Computed values

MgLaYAl (F-43m)
functional: DFT (r2SCAN)
electrical resistivity at 300 K: 60.8 μΩ·cm

Sr2Ir2GaSn (P4mm)
functional: DFT (PBEsol)
electrical resistivity at 300 K: 51.3 μΩ·cm

CaAgZn2 (R3m)
functional: DFT (r2SCAN)
electrical resistivity at 300 K: 16.9 μΩ·cm

ZrVB4 (Immm), keeping the TaVB4 lattice
functional: DFT (r2SCAN)
electrical resistivity at 300 K: 8.1 μΩ·cm

SrYGa (P4/nmm)
functional: DFT (PBEsol)
remark: doubtful
electrical resistivity at 300 K: 84.0 μΩ·cm

Ti4C2GeCd (P-6m2)
functional: DFT (PBEsol)
electrical resistivity at 300 K: 18.4 μΩ·cm

Mo (Im-3m), -0.8% biaxial strain in the (110) plane
functional: DFT (PBEsol)
electrical resistivity at 300 K: 5.1 μΩ·cm
experiment: unstrained Mo (Im-3m): resistivity = 5.2 μΩ cm (bulk)

Ti2MoSb (P4/mmm)
functional: DFT (PBEsol)
electrical resistivity at 300 K: 35.2 μΩ·cm

LuAlSi (Cmcm)
functional: DFT (PBEsol)
electrical resistivity at 300 K: 15.5 μΩ·cm

IrCuAl2 (P-6m2), keeping the NiCuAl2 lattice
functional: DFT (PBEsol)
electrical resistivity at 300 K: 12.9 μΩ·cm

BaMgAu2Ga2 (P-3m1)
functional: DFT (PBEsol)
electrical resistivity at 300 K: 24.7 μΩ·cm

CaPdAg (Imma), keeping the CaPdCu lattice
functional: DFT (r2SCAN)
electrical resistivity at 300 K: 6.5 μΩ·cm